First-principles data

Ba1 C6 Hf3 O6 Ti6 (C2/m) was studied in r2SCAN, where its formation energy from the elements equals -2.00 eV/atom.

Lu₂S₃ (lutetium sulfide) (Pnma) was studied in r2SCAN+rVV10, where its formation energy from the elements equals -2.31 eV/atom.

Within r2SCAN+U+rVV10, Cr1 F6 H3 (R3̄) is found to have a formation energy from the elements of -2.17 eV/atom.

Within r2SCAN, Al2 Hg1 O6 Si1 (P2₁/c) is found to have a formation energy from the elements of -2.59 eV/atom.

La₂NdAlBr₃ (lanthanum neodymium aluminum bromide) (P4/mmm) was studied in r2SCAN+rVV10, where its formation energy from the elements equals -1.48 eV/atom.

Within r2SCAN, SrRhGe₃ (strontium rhodium germanide) (I4mm) is found to have a formation energy from the elements of -0.60 eV/atom.

Sr₂BiAlO₆ (strontium bismuth aluminum oxide) (P2₁/c) was studied in r2SCAN, where its formation energy from the elements equals -2.48 eV/atom.

Cu16 O1 Se24 Sn8 Te7 Zn8 (P1) was studied in HSEsol, where its formation energy from the elements equals -0.47 eV/atom.

B2 F8 Mg1 (C2/m) was studied in r2SCAN+rVV10, where its formation energy from the elements equals -3.32 eV/atom.

Within HSEsol, ordered Sr₀.₅Ca₀.₅O₂ (P2₁/c) is found to have a formation energy from the elements of -2.04 eV/atom.

Within r2SCAN+rVV10, TlZr4Te5 (P63/mmc) is found to have a formation energy from the elements of -0.96 eV/atom.

Within r2SCAN, As1 B2 Nb2 (Pmmn) is found to have a formation energy from the elements of -0.63 eV/atom.

Within r2SCAN, Hf₅Ta₂N₁₀ (hafnium tantalum nitride) (C2/m) is found to have a formation energy from the elements of -1.54 eV/atom.

B2 Ca1 Hf1 O6 (R3̄) was studied in r2SCAN, where its formation energy from the elements equals -3.20 eV/atom.

Within r2SCAN, the Hf-Re-Rh compound Hf₂ReRh (Fm3̄m) is found to have a formation energy from the elements of -0.73 eV/atom.

H3 K4 N7 O21 (P1) was studied in r2SCAN+rVV10, where its formation energy from the elements equals -0.83 eV/atom.

Nb12 Sb7 Te21 (R3m) was studied in r2SCAN, where its formation energy from the elements equals -0.46 eV/atom.

CdSnF₄ (cadmium tin fluoride) (C2/c) was studied in PBEsol, where its formation energy from the elements equals -2.18 eV/atom.

Within r2SCAN, CuVMo₃S₈ (copper vanadium molybdenum sulfide) (P2₁/c) is found to have a formation energy from the elements of -0.93 eV/atom.

Within r2SCANh, ordered CdGe₀.₅Si₀.₅P₂ (I4̄) is found to have a formation energy from the elements of -0.24 eV/atom.

NbV₉O₁₀ (niobium vanadium oxide) (I4₁/a) was studied in r2SCAN+U, where its formation energy from the elements equals -2.04 eV/atom.

Ba7 Bi1 Cu4 Ir4 O24 (P4̄) was studied in r2SCAN+U, where its formation energy from the elements equals -1.78 eV/atom.

Within r2SCAN, F1 N16 Si8 W4 (P6₃/mmc) is found to have a formation energy from the elements of -1.12 eV/atom.

anti-ThCr2Si2-type La₂BiO₂ was studied in r2SCAN, where its formation energy from the elements equals -2.93 eV/atom.